First-principles data

With r2SCAN, we obtain for Mn2GaC MAX phase (space group #194) a net moment of 0.00 μB/atom.

Calculations on Hf3Rh2Bi2 (space group #139) with r2SCAN yield a net moment of 0.00 μB/atom.

Calculations on Ti2Si (space group P63/mmc) with r2SCAN (remark: the magnetic order is undecided) yield a net moment of 0.00 μB/atom.

With r2SCAN, we obtain for AgCu4ZnO8 (space group #8) (remark: the magnetic order is undecided) a net moment of 0.50 μB/atom.